First-principles data

Calculations on an In atom (bonded to 5 O and 1 H; to 5 O without the defect; 1.92 Å from the defect) at interstitial H (charge -1; as H on metal; nearest metals In at 1.9 Å, In at 1.9 Å, Ga at 3.2 Å, Ga at 3.2 Å and Zn at 3.3 Å) in amorphous InGaZnO4 of low density (4.75 g/cm³) with r²SCAN (remark: not checked against measurements; a learned potential made the glass; usually not the lowest form at this charge; includes a lasting rearrangement of the glass; without the cell's charged background, about 0.2 eV higher per unit of positive charge; with the core hole its sign may differ) yield an initial-state chemical shift of the In 1s binding energy from its mean in the defect-free film of -0.39 eV and a defect-induced initial-state shift in the In 1s binding energy of the same atom of -0.41 eV.